{"compound": "decomposition of adsorbed Mo(CH₂CHCH₂)(CO)₂ to adsorbed Mo(CH₂CHCH₂)(CO) and adsorbed CO on the Mo(321) surface", "method": "rev-vdW-DF2", "remark": "this method puts whole depositions too far uphill", "energy change of the surface reaction, each species adsorbed on its own [eV]": -0.01}
{"compound": "decomposition of adsorbed Ru(C₂H₅)(CO) to adsorbed Ru(C₂H₅) and adsorbed CO on the Ru(101̄5) surface", "method": "optB88-vdW//rev-vdW-DF2", "remark": "this method puts whole depositions too far uphill", "energy change of the surface reaction, each species adsorbed on its own [eV]": -0.17}